| formula | symmetry | method | elastic shear modulus [GPa] | Young's modulus [GPa] | negative ratio of transverse to axial strain | theoretical density [g/cm^3] | bulk modulus of elasticity [GPa] | universal elastic anisotropy (AU) | experimental value |
|---|---|---|---|---|---|---|---|---|---|
| Y₇Sc | Fm-3m, No. 225 | DFT (r2SCAN) | 24.3 | 60.0 | 0.24 | 4.22 | 38.1 | 1.3 | - |
| CsC₁₀ | Im-3, No. 204 | DFT (r2SCAN) | 15.7 | 40.1 | 0.28 | 3.02 | 30.3 | 0.06 | density = 3.08 g/cm³ (bcc, powder, X-ray Rietveld refinement) |
| CuScSnSe₃ | P2₁/m, No. 11 | DFT (r2SCAN) | 23.3 | 59.1 | 0.27 | 5.68 | 42.4 | 1.0 | - |
| Zr₂AuAl₃ | R-3m, No. 166 | DFT (r2SCAN) | 89.9 | 220 | 0.23 | 7.21 | 134 | 0.02 | - |
| Hf₂Nb₂Al₃ | P6/mmm, No. 191 | DFT (r2SCAN) | 99.4 | 242 | 0.22 | 8.32 | 143 | 0.05 | - |
| HfTi4Mn5 | P4/mmm | DFT (r2SCAN) | 48.6 | 120 | 0.24 | 7.13 | 75.8 | 0.17 | - |
| Li₃Sr₃Ni₄N₄ | Immm, No. 71 | DFT (r2SCAN) | 37.2 | 95.9 | 0.29 | 4.08 | 64.1 | 3.9 | - |
| C9H18ClN | P21 | r2SCAN+rVV10 | 4.8 | 13.0 | 0.34 | 1.24 | 13.3 | 2.8 | - |